Computed values

We ran DFT-r2SCAN on BaIrZn2Ga in P4/mmm, #123 and found that its elastic shear modulus is 37.2 GPa, its E is 96.9 GPa, its Poisson ratio (ν) is 0.30, its crystal density is 7.66 g/cm3, its K is 81.1 GPa and its universal anisotropy index A^U is 6.3.
We ran DFT-r2SCAN on SrRhZnSi2 in I-4m2, #119 and found that its elastic shear modulus is 51.8 GPa, its E is 132 GPa, its Poisson ratio (ν) is 0.27, its crystal density is 5.74 g/cm3, its K is 97.1 GPa and its universal anisotropy index A^U is 0.30.
When SrCa5O6 in C2/m is calculated with DFT-r2SCAN, the elastic shear modulus is 76.3 GPa, the E is 186 GPa, the Poisson ratio (ν) is 0.22, the crystal density is 3.70 g/cm3, the K is 112 GPa and the universal anisotropy index A^U is 0.01.
We ran DFT-r2SCAN on MgZnIn in F-43m, #216 and found that its elastic shear modulus is 30.5 GPa, its E is 77.1 GPa, its Poisson ratio (ν) is 0.26, its crystal density is 5.25 g/cm3, its K is 53.8 GPa and its universal anisotropy index A^U is 0.08.